Simulation summary

Within harmonic transition-state theory on optB88-vdW//rev-vdW-DF2, the reaction Cu(dmap)2* + H* → Cu(dmap)* + Hdmap* on Al-terminated θ-CuAl2(001) precovered with 16.4 H per nm² (1.83 nm² cell, Hdmap: 1-dimethylamino-2-propanol, dmap: 1-dimethylamino-2-propoxide) (remark: the same calculation in rev-vdW-DF2 missed its lab check on clean surfaces' barriers; the surface itself rearranges; a bond is so stretched that an adsorbate may be little more than its pieces; the layer rearranges into a higher form than its reference, and a lower one may exist; an adsorbed state may be short-lived; it may split as it lands; the barrier may be far too high, as the path may not begin at the reactant's lowest pose; may include a further rebuilding of the surface; may be too fast, as any rise to the separated fragments isn't counted) is found to have a base-10 logarithm of the per-site forward rate constant in s⁻¹ at 200 °C and unit coverages of -24.3, a base-10 logarithm of the per-site forward rate constant in s⁻¹ at 300 °C and unit coverages of -17.8 and a base-10 logarithm of the per-site forward rate constant in s⁻¹ at 400 °C and unit coverages of -13.2.